DFT results

| Formula | Space group | Functional | Density of states within about 0.4 eV of the Fermi level [states/eV per atom] | Spin polarisation near the Fermi level [%] | Largest spin moment on one atom [μB] |
|---|---|---|---|---|---|
| CsCl-type CoSi | Pm-3m | AM05 | 0.735 | -28.22 | 0.432 |